Computed values

compound; system; functional; remark; core-level Zn 2p3/2 binding-energy shift (relative to Zn bonded to 2 C in gaseous ZnEt2) [eV]
clean wurtzite ZnO(10-10); "Zn atom (in C2H5Zn; bonded to C, and to O of the surface) of the adsorbed product of the step ZnEt2 → ZnEt* + Et*, surface coverage 0.75 nm⁻²"; HSE06 ΔSCF on r²SCAN+rVV10 geometries; "not checked against measurements; the product may have lower forms"; -0.75